Computed values

| compound | space group | case | functional | result |
|---|---|---|---|---|
| ZnSnGe2O6 | C2/c, monoclinic | at 300 K | r2SCAN meta-GGA | phonon thermal conductivity (κ_ph) 1.2 W/m-K; monoisotopic lattice thermal conductivity 1.2 W/m-K; lattice thermal conductivity including grain-boundary scattering (100 nm grains) 1.2 W/m-K; lattice component of thermal diffusivity 0.58 mm²/s; C_V per unit volume 2.16 MJ/(m³ K); C_v-weighted anharmonic phonon linewidth as % of frequency 6.9 |
| cesium ruthenium oxide (Cs4RuO4) | C2/m, monoclinic | at 300 K | r2SCAN+rVV10 | κ_L along a 0.75 W/m-K; lattice thermal conductivity κ_l in the b direction 1.1 W/m-K; lattice thermal conductivity κ_l in the c direction 0.87 W/m-K |